First-principles data

crystal; symmetry; method; result
La₄AuPTe₂; P2/m, no. 10; r²SCAN+rVV10; "permittivity at 633 nm (ε1) 3.2; permittivity at 633 nm (ε2) 4.6"
Zr2AsN; P63/mmc; DFT (r2SCAN); "electrons per atom (filled shells, N 2p) 4.1; band centre from the Fermi level (filled shells, N 2p) -5.11 eV"